[r2SCAN+rVV10] S1 Se2 Zn3 (space group Imm2, #44): magnetic moment = 0.00 μB/atom
[r2SCAN+rVV10] Al4 Ga14 Li4 Rb1 Ti16 (space group P4/mmm, #123): magnetic moment = 0.00 μB/atom
[DFT (r2SCAN)] Chevrel-phase MgMo3Se4 (space group P-1, #2): magnetic moment = 0.00 μB/atom
[DFT (r2SCAN)] MgZnO2 (space group R-3m): magnetic moment = 0.00 μB/atom
[DFT (r2SCAN)] Ir1 Ru1 Sn6 (space group C2221, #20): magnetic moment = 0.00 μB/atom
[DFT (r2SCAN)] ordered Sn0.25Ge0.75 (space group P-4m2, #115): magnetic moment = 0.00 μB/atom
[DFT (r2SCAN)] CuTi6N3S6 (space group P-31m): magnetic moment = 0.00 μB/atom
[DFT (r2SCAN)] As2 Ga1 Li1 S2 Sr3 (space group P2/m, #10): magnetic moment = 0.00 μB/atom
[r2SCAN+U] Co8 O32 S7 Te1 (space group Pm, #6): magnetic moment = 0.00 μB/atom
[DFT (r2SCAN)] Ge7 P6 Zn3 (space group I-43m, #217): magnetic moment = 0.00 μB/atom
[r2SCAN+rVV10] WC-type HfS (space group P-6m2): magnetic moment = 0.00 μB/atom
[DFT (r2SCAN)] Ag6 Au5 B4 Pt19 (space group Pm, #6): magnetic moment = 0.00 μB/atom